DFT results

At the GGA-PBEsol level, orthorhombic InAsSb2Se2Te4 (Imm2, No. 44) (remark: doubtful: the cell and its end members may not have kept one structure) shows an energy relative to the composition-weighted average of InSbSeTe2 and AsSbSeTe2 in their Imm2 forms of 28.18 meV/atom.